Formula, Space group, Method, Reflectance (450 nm) [%], Reflectance (550 nm) [%], Reflectance (633 nm) [%], Reflectance (650 nm) [%]
SrLaY₂Se₄, "P2/m, monoclinic", r²SCAN+rVV10, 5, 27, 45, 48
BaIr₄In₆, "I4̄2m, tetragonal", r²SCAN, 39, 43, 41, 42